tetraphosphorus nonasulfide in P2$_1$/c, No. 14 (uniaxial strain ε = +2% along [100]) was studied in r²SCAN+D3(BJ), where its first-shell S bond distance (max.) equals 2.117 Å.

Within HSE, SnPbLi$_2$S$_2$Se$_2$ in P2, No. 3 (biaxially strained by -0.75% in the (001) plane) is found to have a first-shell S bond distance (max.) of 2.454 Å and a lattice strain perpendicular to the (001) planes of 0.775 %.

Within r²SCAN, lutetium sesquisulfide in Pnma, No. 62 (uniaxial strain ε = -1% along [001]) is found to have a first-shell S bond distance (max.) of 2.804 Å and a mean transverse normal strain of 0.273 %.

Within HSE06+D3, elemental sulfur in C2/c, No. 15 (biaxially strained by -0.75% in the (100) plane) is found to have a first-shell S bond distance (max.) of 2.055 Å and a lattice strain perpendicular to the (100) planes of 0.408 %.